First-principles data

Al5AuTi6 (P2/m, monoclinic) by DFT-r2SCAN → d ln μ/d ln V of the magnetic moment μ 1.58, bulk modulus 121 GPa
Ag2CrO2 (P-3m1, trigonal) by r2SCAN+U → d ln μ/d ln V of the magnetic moment μ 0.28, bulk modulus 138 GPa
Co2In3Sc3 (Immm, orthorhombic) by DFT-r2SCAN → d ln μ/d ln V of the magnetic moment μ 1.07, bulk modulus 81.4 GPa
Nb4FeBi2 (I4/mcm) by DFT-r2SCAN → d ln μ/d ln V of the magnetic moment μ 0.77, bulk modulus 108 GPa
AgBiEu (P63/mmc, hexagonal) by r2SCAN+rVV10 → d ln μ/d ln V of the magnetic moment μ -0.02, bulk modulus 39.3 GPa
Cr3Pt12Al (P4/mmm) by DFT-r2SCAN → d ln μ/d ln V of the magnetic moment μ 0.86, bulk modulus 240 GPa
Fe2Co5Si (Pbam) by DFT-r2SCAN → d ln μ/d ln V of the magnetic moment μ 0.75, bulk modulus 201 GPa
Sc2Co3Cu4 (Fmmm) by DFT-r2SCAN → d ln μ/d ln V of the magnetic moment μ 0.93, bulk modulus 136 GPa
Ca9Ge3N2 (P-3m1, trigonal) by DFT-r2SCAN → d ln μ/d ln V of the magnetic moment μ 0.20, bulk modulus 46.1 GPa
Pt6SnV (P4/mmm, tetragonal) by DFT-r2SCAN → d ln μ/d ln V of the magnetic moment μ 1.17, bulk modulus 233 GPa
NiNb2O6 (P321) by r2SCAN+U → d ln μ/d ln V of the magnetic moment μ 0.03, bulk modulus 195 GPa
Ni3Pt5 (Cmmm, orthorhombic) by DFT-r2SCAN → d ln μ/d ln V of the magnetic moment μ 1.34, bulk modulus 238 GPa